| Formula | Symmetry | System | Theory | Remark | Result |
|---|---|---|---|---|---|
| antiperovskite Sc3InN | Pm-3m | dilute Cu solute | r²SCAN | it replaces In | dissolution energy at saturation -0.04 eV; misfit volume ΔV -5.7 Å³ per solute atom |
| cubic MgAg$_{2}$In | #225 | Mn as a dilute alloying solute | r²SCAN | it replaces Mg | dissolution energy at saturation 0.19 eV; misfit volume ΔV -2.8 Å³ per solute atom; impurity moment μ$_{imp}$ 4.3 μB |